When triclinic In5 Sb3 Sn1 Te1 (space group P1) is calculated with r2SCAN+rVV10, the elongation of the crystal's equilibrium form is 1.06, the Wulff shape flatness is 1.02, the area-averaged γ of the equilibrium crystal shape (ECS) is 0.56 J m-2, the formation energy at a particle size of 5 nm is -0.041 eV per atom and the sphericity of the Wulff shape is 0.94. We ran r²SCAN on cubic Co6 In1 Sc12 (space group Im-3) and found that its incompressibility is 75 GPa. When a neutral Si vacancy in CaZnSi3O8 (space group P-1) is calculated with r²SCAN, the change in total supercell magnetisation on introducing a vacancy is 2 Bohr magnetons. We ran GGA-PBEsol on YMnSi (space group P4/nmm) and found that its incompressibility is 95 GPa. When cubic B1 N15 Ti16 (space group Im-3m) (spin-restricted) is calculated with r²SCAN, the E<sub>f</sub> is -1.87 eV per atom. When CuZn3InS5 (space group P1) is calculated with DD-r2SCANH with spin-orbit coupling, the theoretical VBM–CBM gap is 2.51 eV. We ran GGA-PBEsol on tetragonal N1 Ta2 Zr1 (space group P4/nmm) and found that its E<sub>f</sub> is -0.94 eV per atom. When a neutral vacant N site (VN) in orthorhombic Hf1 N1 Zr2 (space group Cmc2<sub>1</sub>) is calculated with r²SCAN, the change in total supercell magnetisation on introducing a vacancy is 0.00 Bohr magnetons.